r2SCAN shifted to the HSE06 gap run on ZrCa2F8 [I-42m] finished: long-wavelength refractive index = 1.49, optical permittivity ε_opt = 2.22, n at 589 nm = 1.50, optical birefringence (λ → ∞) = 0.003, refractive-index anisotropy at 589 nm = 0.003, Abbe value = 89
r2SCAN shifted to the HSE06 gap run on CuSr2O3 [Immm] finished: long-wavelength refractive index = 2.12, optical permittivity ε_opt = 4.50, n at 589 nm = 2.27, optical birefringence (λ → ∞) = 0.637, refractive-index anisotropy at 589 nm = 0.919, direct absorption onset at α = 1 μm⁻¹ = 3.45 eV
r2SCAN+U shifted to the HSE06 gap run on NiW3P6O24 [P1] finished: long-wavelength refractive index = 1.96, optical permittivity ε_opt = 3.84, n at 589 nm = 2.00, optical birefringence (λ → ∞) = 0.062, refractive-index anisotropy at 589 nm = 0.101, direct absorption onset at α = 1 μm⁻¹ = 1.27 eV
r2SCAN+rVV10 shifted to the HSE06 gap run on C16H13NO4S [P-1] finished: long-wavelength refractive index = 1.84, optical permittivity ε_opt = 3.40, n at 589 nm = 1.92, optical birefringence (λ → ∞) = 0.375, refractive-index anisotropy at 589 nm = 0.467, Abbe value = 13
r2SCAN shifted to the HSE06 gap run on Nb10NaO18 [P2_1/c] finished: long-wavelength refractive index = 3.23, optical permittivity ε_opt = 10.4, n at 589 nm = 3.33, optical birefringence (λ → ∞) = 0.437, refractive-index anisotropy at 589 nm = 0.409, direct absorption onset at α = 1 μm⁻¹ = 1.17 eV
r2SCAN shifted to the HSE06 gap run on U3CaTl4O12 [Im-3m] finished: long-wavelength refractive index = 2.26, optical permittivity ε_opt = 5.12, n at 589 nm = 2.35, Abbe value = 18, direct absorption onset at α = 1 μm⁻¹ = 3.42 eV, calculated absorption edge offset above E_g = 0.34 eV
r2SCAN shifted to the HSE06 gap run on Sr2Pb2DyCu3O8 [P4/mmm] finished: long-wavelength refractive index = 2.44, optical permittivity ε_opt = 5.95, n at 589 nm = 2.71, optical birefringence (λ → ∞) = 0.180, refractive-index anisotropy at 589 nm = 0.312, direct absorption onset at α = 1 μm⁻¹ = 2.26 eV
r2SCAN+U shifted to the HSE06 gap run on CoHoB5O10 [P2_1/c] finished: long-wavelength refractive index = 1.75, optical permittivity ε_opt = 3.06, n at 589 nm = 1.76, optical birefringence (λ → ∞) = 0.037, refractive-index anisotropy at 589 nm = 0.039, Abbe value = 72
r2SCAN+rVV10 shifted to the HSE06 gap run on Pb5SeS4 [C2/m] finished: long-wavelength refractive index = 3.78, optical permittivity ε_opt = 14.3, n at 589 nm = 4.67, optical birefringence (λ → ∞) = 0.004, refractive-index anisotropy at 589 nm = 0.020, direct absorption onset at α = 1 μm⁻¹ = 0.94 eV
r2SCAN shifted to the HSE06 gap run on FrNb(AsO4)2 [C2/m] finished: long-wavelength refractive index = 1.77, optical permittivity ε_opt = 3.13, n at 589 nm = 1.81, optical birefringence (λ → ∞) = 0.027, refractive-index anisotropy at 589 nm = 0.029, Abbe value = 29
r2SCAN+rVV10 shifted to the HSE06 gap run on C20H24CdCl2N4O10 [P-1] finished: long-wavelength refractive index = 1.82, optical permittivity ε_opt = 3.31, n at 589 nm = 1.94, optical birefringence (λ → ∞) = 0.527, refractive-index anisotropy at 589 nm = 0.776, direct absorption onset at α = 1 μm⁻¹ = 2.79 eV
r2SCAN+U shifted to the HSE06 gap run on VCrO3 [P1] finished: long-wavelength refractive index = 2.33, optical permittivity ε_opt = 5.42, n at 589 nm = 2.46, optical birefringence (λ → ∞) = 0.042, refractive-index anisotropy at 589 nm = 0.061, direct absorption onset at α = 1 μm⁻¹ = 2.63 eV
r2SCAN+rVV10 shifted to the HSE06 gap run on Sr4GeSe5 [I4] finished: long-wavelength refractive index = 2.42, optical permittivity ε_opt = 5.84, n at 589 nm = 2.60, optical birefringence (λ → ∞) = 0.068, refractive-index anisotropy at 589 nm = 0.085, Abbe value = 9.9
r2SCAN+rVV10 shifted to the HSE06 gap run on K3ErBi2S6 [C2/m] finished: long-wavelength refractive index = 2.53, optical permittivity ε_opt = 6.42, n at 589 nm = 2.74, optical birefringence (λ → ∞) = 0.223, refractive-index anisotropy at 589 nm = 0.305, Abbe value = 9.3
r2SCAN+rVV10 shifted to the HSE06 gap run on HgYRbS3 [Cmcm] finished: long-wavelength refractive index = 2.28, optical permittivity ε_opt = 5.19, n at 589 nm = 2.41, optical birefringence (λ → ∞) = 0.201, refractive-index anisotropy at 589 nm = 0.244, Abbe value = 13
r2SCAN+rVV10 shifted to the HSE06 gap run on TlTbP2Se6 [P21] finished: long-wavelength refractive index = 2.77, optical permittivity ε_opt = 7.69, n at 589 nm = 3.07, optical birefringence (λ → ∞) = 0.095, refractive-index anisotropy at 589 nm = 0.097, direct absorption onset at α = 1 μm⁻¹ = 2.42 eV